Simulation summary

Within optB88-vdW, monoclinic elemental silicon (Si) (C2/m) (+1.2% uniaxial strain parallel to [100]) is found to have a calculated band gap of 0.3 eV. Experiment gives unstrained Si (Fd-3m) a band gap of 1.1 eV (bulk).

Within DFT-r2SCAN, rhombohedral ordered Sc₀.₅Ga₀.₅N (R3̄m) is found to have a lowest zone-centre optic mode frequency (negative when imaginary) of 138.3 cm-1, a mean clamped-ion dielectric constant of 8.047, a static refractive index n(0) averaged over directions of 2.837 and a linear birefringence (e-ray index minus o-ray index) of -0.060.

orthorhombic ReMn₅Pt₂ (Amm2) (-0.8% uniaxial strain parallel to [001]) was studied in MACE-MPA-0 (machine-learned potential), where its volume equals 14 Å^3/atom.

Within DFT-r2SCAN, tetragonal NaGaZr₂O₆ (P4/mmm) is found to have a density of states N(E) averaged over approximately EF ± 0.2 eV of 0.438 states/eV per atom.

Within GFN1-xTB (tight binding), trigonal Ti₂Pt₃Se₁₀ (P3̄m1) (ε_biax = +2.4% in the (0001) plane) is found to have a density of states N(E) averaged over approximately EF ± 0.4 eV of 0.842 states/eV per atom, a strain energy per atom of 5.398 meV atom⁻¹ and an avg. in-plane stress (+ = tension) of 2.052 GPa.

trigonal Ga₃P₂As (P3m1) (ε_biax = +1.6% in the (0001) plane) was studied in PBE+D3, where its hole effective mass mh* harmonically averaged over directions equals 0.203 m_0.

rock-salt RbBr (Fm-3m) (+3% biaxial strain in the (110) plane, other dimensions held) was studied in DFT-PBEsol, where its lowest zone-centre optic mode frequency (negative when imaginary) equals 68.22 cm-1, its mean clamped-ion dielectric constant equals 2.529 and its static refractive index n(0) averaged over directions equals 1.590. Experimentally, unstrained RbBr (NaCl type, Fm-3m) has an electronic permittivity of 2.3 (infrared reflectivity oscillator fit). Experimentally, unstrained RbBr (rocksalt, Fm-3m) has a refractive index of 1.55 (single crystal).

Within PBE0@PBE, trigonal MgCdZn₂O₄ (P3m1) is found to have a calculated smallest direct gap of 2.775 eV.

cubic carbon (C) (Fd3̄m) (+4.5% uniaxial strain parallel to [001]) was studied in DFT-PBE, where its static εr equals 6. When unstrained C (diamond, Fd-3m) is measured, the static permittivity is 5.5 (298 K).

Within GW (G0W0 from PBE), SiGe (P21/m) is found to have a calculated smallest direct gap of 1.083 eV.

Within DFT-r2SCAN, cubic TaGe (F4̄3m) (remark: without LO-TO splitting) is found to have a highest Γ-point phonon frequency of 246 cm-1.

Hf4CN3 (Cmmm) (-0.75% uniaxial strain along [010]) was studied in PET-OMat-S (machine-learned potential), where its strain energy per atom equals 1.042 meV atom⁻¹ and its stress along the uniaxial loading direction (positive for tension) equals -3.721 GPa.

rhombohedral Li₂CaMn₃O₈ (R3̄m) was studied in RPBE, where its net spin moment equals 0.6 μB/atom.

orthorhombic Fe₃PdPt₃Ni₅ (Pmmm) was studied in MACE-MPA-0 (machine-learned potential) (remark: without LO-TO splitting), where its highest Γ-point phonon frequency equals 245 cm-1.

rhombohedral RuCo₂Ni₂Si₁₀ (R3̄m) (ε_biax = -2% in the (0001) plane) was studied in SevenNet-0 (machine-learned potential), where its volume equals 13 Å^3/atom.

monoclinic Nb₂TiVO₈ (Cm) (-0.75% uniaxial strain parallel to [001]) was studied in DFT-PBE, where its density of states N(E) averaged over approximately EF ± 0.4 eV equals 0.395 states/eV per atom, its spin polarization ratio near the Fermi energy equals 51.97 % and its highest spin magnetic moment among all atomic sites equals 1.677 Bohr magnetons.